{"formula": "4H-SiC", "sg": "P63mc", "case": "F on C's site, on the 2b site with 4 Si neighbours at a mean 1.88 Å, in the growth that favours it most, with chemical potentials relative to the elements of -4.24 eV for F and -0.59 eV for C", "xc": "r2SCAN with HSE06 band edges", "remark": "an unsure finite-size correction; not checked against measurements", "formation energy with Fermi level at valence band top (charge +3) [eV]": 0.65}
{"formula": "amorphous Ga2O3", "case": "O atom (bonded to 3 Ga at 1.85 to 2.15 Å), defect-free, quenched sample 2", "xc": "LAK on r2SCAN geometries", "remark": "such values missed their lab check; a learned potential made the glass", "quadrupole coupling C_Q of ¹⁷O [MHz]": 6.15}
{"formula": "N on O's site in amorphous In-Ga-Zn oxide (In:Ga:Zn = 1:1:4)", "case": "charge +1, as N bonded to an O, with O bonded to In at 2.19 Å, In at 2.27 Å, Zn at 2.44 Å, and N bonded to Ga at 1.93 Å, Zn at 1.97 Å, Zn at 2.06 Å", "xc": "r²SCAN", "remark": "a learned potential made the glass; the holes would rather be in the valence band", "O-N bond length [Å]": 1.545, "highest harmonic wavenumber of the defect's atoms, with the host held [cm-1]": 727, "Bader charge of that O [e]": -0.90, "Bader charge of that N [e]": -0.91}
{"formula": "the gas-phase reaction ZrCl3(hmds) → ZrCl3 + hmds", "case": "hmds: bis(trimethylsilyl)amido", "xc": "PBE0-D3(BJ)", "remark": "not checked against measurements", "bond dissociation enthalpy at 298 K [kJ/mol]": 444.1, "reaction entropy at 298 K and 1 bar [J/(mol K)]": 213}
{"formula": "amorphous In-Zn mixed oxide with a molar In-to-Zn ratio of 1:3", "case": "O atom (bonded to 2 In and 2 Zn; 3.18 Å from the defect) at an O vacancy (charge 0; the missing O was bonded to 2 In and 1 Zn; nearest metals Zn at 1.6 Å, In at 1.9 Å, In at 2.3 Å, Zn at 2.7 Å and Zn at 3.1 Å)", "xc": "r²SCAN", "remark": "such values missed their lab check; a learned potential made the glass; it may ionize in a larger cell; the sign means little, as η is near 1", "quadrupole coupling C_Q of ¹⁷O [MHz]": -1.15, "field-gradient asymmetry η": 0.99}
{"formula": "zirconium substituting for aluminum at the 180-degree domain wall on (11-20) in wurtzite AlN", "case": "inversion boundary with armchair structure, defects carrying charge +1, one in each 107 Å² of the wall plane", "xc": "r2SCAN+rVV10", "remark": "not checked against measurements; uncorrected for its images' field, which can attract the wall", "binding energy to the wall (positive if they attract) [eV]": 0.037, "size of its energy difference between the two domains [eV]": 0.000}
{"formula": "zero-bias junction of FE ZrO₂(001) (Pca2_1) with Zr-terminated ZrN(111) on both sides", "case": "8-cation-layer film, NaCl-type ZrN coherently strained to it, single domain, atomically abrupt interfaces, cubic fluorite as the polarization reference", "xc": "PBEsol on r2SCAN+rVV10 geometries", "remark": "not checked against measurements; the electrode is strained by up to 6.2%; a band edge is near the Fermi level in r2SCAN+rVV10, so carriers may spill into the film", "out-of-plane electric field in the film (negative if it opposes the polarization) [MV/cm]": -1.5}
{"formula": "amorphous Si₃N₄ surface with 4.3 NH₂ nm⁻² and 4.3 NH nm⁻²", "case": "(cyclopentadienyl)tris(dimethylamido)hafnium adsorbed on a full inhibitor layer of trichloro(propyl)silane (bound by Si(nPr)Cl3 + H* → SiC3H7Cl2* + HCl; 2.6 per nm²), less one molecule per cell,, 1.16 nm² supercell, gas pressure 10 Pa", "xc": "transition-state theory on ωB97M-V//r2SCAN+rVV10", "remark": "not checked against measurements; one patch of a glass that a learned potential made; the slab has a lower form; with estimated vibrations", "log10 of the equilibrium fractional coverage by the intact molecule, ignoring reactions (250 °C)": -8.1}
{"formula": "gas-phase ligand-exchange reaction BBr₃ + BH₃ → BHBr₂ + BH₂Br", "xc": "transition-state theory with Eckart tunneling on PW6B95-D3(BJ)//ωB97X-D3(BJ)", "remark": "not checked against measurements; overstated, as the saddle lies below the reactants", "log10 of the rate constant in cm³ molecule⁻¹ s⁻¹ (100 °C, high-pressure limit)": -11.1, "log10 of the rate constant in cm³ molecule⁻¹ s⁻¹ (200 °C, high-pressure limit)": -11.4, "log10 of the rate constant in cm³ molecule⁻¹ s⁻¹ (300 °C, high-pressure limit)": -11.6, "log10 of the rate constant in cm³ molecule⁻¹ s⁻¹ (400 °C, high-pressure limit)": -11.7}
{"formula": "gas-phase reaction SiCl3(NHMe) → SiCl3 + NHMe", "xc": "r2SCAN-D4//PBE0-D3(BJ)", "remark": "not checked against measurements", "bond dissociation enthalpy at 298 K [kJ/mol]": 397.5}
{"formula": "wurtzite GaN", "sg": "P63mc", "case": "K on Ga's site, in its lowest form at each charge", "xc": "HSE06", "remark": "not checked against measurements", "change in formation energy at a hydrostatic volume change of -1.5% (charge -1, Fermi level at the valence band top) [meV]": 285, "change in formation energy at a hydrostatic volume change of +1.5% (charge -1, Fermi level at the valence band top) [meV]": -283, "change in formation energy at -2% biaxial strain in the (001) plane (charge -1, Fermi level at the valence band top) [meV]": 535, "change in formation energy at +2% biaxial strain in the (001) plane (charge -1, Fermi level at the valence band top) [meV]": -732, "change in formation energy at -1% strain under uniaxial stress along [100] in the most favourable orientation (charge -1, Fermi level at the valence band top) [meV]": 45, "change in formation energy at +1% strain under uniaxial stress along [100] in the most favourable orientation (charge -1, Fermi level at the valence band top) [meV]": -142}
{"formula": "In-Ga-Zn oxide (amorphous, 1:3:6 metal atomic ratio)", "case": "Zn atom (neighbours O at 1.88, 1.89 and 1.92 Å; nearest metal Ga at 3.00 Å; 2.76 Å from the defect) at an O vacancy (charge +2; the missing O was bonded to 1 In and 3 Zn; nearest metals Zn at 2.2 Å, In at 2.4 Å, Zn at 2.8 Å, Ga at 3.0 Å and Zn at 3.0 Å)", "xc": "r²SCAN", "remark": "such values missed their lab check; a learned potential made the glass", "quadrupole coupling C_Q of ⁶⁷Zn [MHz]": 55.1, "field-gradient asymmetry η": 0.07}